Simulation summary

compound & symmetry & system & functional & relative coherence contribution to the lattice thermal conductivity at 300 K (BTE, r2SCAN, one element's mass changed) [%] & four-phonon scattering fraction for heat-carrying modes at 300 K from the Boltzmann transport equation with r2SCAN and an altered atomic mass for one element [%] & κ-weighted median phonon MFP at 300 K with mass substitution on one element (Boltzmann transport, r2SCAN meta-GGA) [nm] & BTE-calculated LTC along the a axis at 300 K using r2SCAN with one element assigned a different mass [W/mK] & b-axis lattice thermal conductivity at 300 K (BTE, r2SCAN) with the atomic mass of one element changed [W/mK] & κ_L along c at 300 K (r2SCAN BTE, mass of one atomic species changed) [W/mK] \\
\hline
CaLaMgTaO₆ & Pc, monoclinic & temperature: 300, mass of: La, mass: 40.1 & Boltzmann equation in r2SCAN, with La's mass set to 40.1 & 14.54 & 7.1 & 41.9 & 4.27 & 3.78 & 4.17 \\
Cd₂SeS & P3m1, trigonal & temperature: 300, mass of: S, mass: 79.0 & Boltzmann equation in r2SCAN, with S's mass set to 79 & 0.93 & 31.0 & 154.9 & 7.21 & 7.21 & 7.23 \\
Zn₄TeS₃ & R3m, rhombohedral & temperature: 300, mass of: S, mass: 79.0 & Boltzmann equation in r2SCAN+rVV10, with S's mass set to 79 & 2.00 & 15.0 & 80.3 & 13.00 & 13.00 & 9.36 \\
olivine-type Mg₂SiS₄ & Pnma, orthorhombic & temperature: 300, mass of: S, mass: 16.0 & Boltzmann equation in r2SCAN, with S's mass set to 16 & 7.00 & 5.0 & 43.2 & 3.89 & 5.37 & 7.50 \\